Simulation summary

Task: estimate the rev-vdW-DF2 result for the reaction RuCp2* → Ru(cyclo[CCHCHCHCH])(Cp)* + H* on Al-terminated RuAl(100) precovered with 22.3 Ru per nm² (A = 1.61 nm²) (remark: this method missed its lab check on clean surfaces' barriers; it may split as it lands; the barrier may be far too high, as the path may not begin at the reactant's lowest pose; the program warned about an electronic state; the search may have missed a lower arrangement of the layer).
Answer: reaction barrier measured from the adsorbed reactant 1.32 eV